First-principles data

| compound | symmetry | system | observed | functional | remark | result |
|---|---|---|---|---|---|---|
| SiO2 | C2 | -2.4% biaxial strain in the (010) plane | unstrained SiO2 (amorphous, fused quartz): refractive index = 1.46 (visible); unstrained SiO2 (α-quartz, P3121): exciton binding energy = 0.6 eV (single crystal, approximate, absorption edge minus first exciton peak) | G0W0+BSE | - | Eb (lowest direct exciton) 1.306 eV; BSE refractive index at 589 nm 1.481 |
| MgTiCu4In2 | P4/mmm, No. 123 | - | - | PET-OMat-S (machine-learned potential) | - | Hill-averaged shear modulus GH 34.70 GPa; polycrystalline Young's modulus (Hill) 92.72 GPa; elastic tensor component C11 171.0 GPa; elastic tensor component C12 20.64 GPa; elastic tensor component C13 89.03 GPa; elastic tensor component C33 110.0 GPa |
| TaPt5 | P2/m, No. 10 | - | - | r2SCAN meta-GGA | - | cell volume per atom 15.5 Å³ per atom |
| monoclinic fergusonite lutetium niobate | - | ε_[100] = +0.8%, uniaxial | - | GGA-PBEsol | without LO-TO splitting | highest-frequency Γ mode without LO–TO splitting 795 cm⁻¹ |
| Be4ZnCdSe6 | P1, No. 1 | - | - | HSE06 hybrid DFT | - | ρ 4.846 g/cm^3; ⟨dNN⟩ 2.278 Å; a-axis lattice constant 6.560 Å; b 6.596 Å; lattice parameter c 6.627 Å; average distance d_avg from Zn to the 4 nearest atoms 2.464 Å |
| Sc3Mn2Zn | P4/mmm, No. 123 | - | - | PBEsol+SOC | - | net magnetic moment μ 0.57 Bohr magnetons per atom |
| Mg2HfZr3In6 | I4mm, No. 107 | pressurized to 4.5 GPa | - | PET-OMAD-S (machine-learned potential) | - | cell volume per atom 20.3 Å³ per atom |
| MgSc2O | R3m, No. 160 | - | - | SevenNet-l3i5 (machine-learned potential) | - | lowest optical phonon frequency at Γ (imaginary shown as negative) 115.4 cm⁻¹ |
| HfPtPdCu | I-4m2, No. 119 | (001) biaxial strain, ε = +2.4% | - | optB88-vdW | - | DOS within ~0.2 eV of EF 0.429 states/eV per atom; mean carrier speed at the Fermi energy 4.981 10⁵ m/s; half-trace of the in-plane stress tensor (compression negative) 3.729 GPa |
| PrNiO3 | R-3c, No. 167 | - | - | PBEsol+SOC | - | DOS within ~0.2 eV of EF 1.822 states/eV per atom; largest local spin magnetic moment μ_spin 1.568 μB; largest absolute orbital contribution to an atom's magnetic moment 1.238 μB |
| In4BP5 | I-4m2, No. 119 | - | - | PET-MAD-S 1.6 (machine-learned potential) | - | cell volume per atom 22.5 Å³ per atom |
| BaSrRu4Ge2AsP | Amm2, No. 38 | - | - | GGA-PBEsol | - | calculated band gap 0.00 eV |
| MgCdSe2 | P4/mmm, No. 123 | - | - | RPA@r2SCAN | - | formation energy from the elements -1.06 eV/atom |
| ZnZrPbO5 | P-1, No. 2 | - | - | r2SCAN meta-GGA | without LO-TO splitting | highest-frequency Γ mode without LO–TO splitting 706 cm⁻¹ |
| TiSn3O8 | C222, No. 21 | - | - | rigid-ion Morse (force field) | - | highest zone-center phonon frequency of the computed cell 869.4 cm⁻¹; ΔH_mix relative to TiO2 (I41/amd) and SnO2 (I41/amd) 7.075 meV/atom |
| Ru4NiRh3P4 | P-43m | - | - | HSEsol | - | Hill-averaged shear modulus GH 68.28 GPa; polycrystalline Young's modulus (Hill) 189.5 GPa; elastic tensor component C11 555.2 GPa; elastic tensor component C12 143.9 GPa; elastic tensor component C44 25.37 GPa; νH 0.388 |